Computed values

Formula & Symmetry & Case & Theory & Result \\
\hline
zinc-blende TeZn & - & substitutional Ni on the Zn site, at the defect's most favorable μ limit & r²SCAN+rVV10 with HSE06 band edges & formation energy with Fermi level in mid gap 0.60 eV \\
Al2O5Si & Pnnm & native O interstitial, at the defect's most favorable μ limit & r²SCAN with HSE06 band edges & formation energy with Fermi level in mid gap 2.30 eV \\
ferroelectric orthorhombic O2Zr & - & substitutional Au on the Zr site & r²SCAN with HSE06 band edges & unpaired electrons (charge +1) 0.00; unpaired electrons (charge 0) 1; unpaired electrons (charge -1) 0.00; unpaired electrons (charge -2) 1; unpaired electrons (charge -3) 0.00 \\
HO2Y & P21/m & neutral Y vacancy, Y-rich conditions & DFT-r2SCAN & formation energy 12.39 eV \\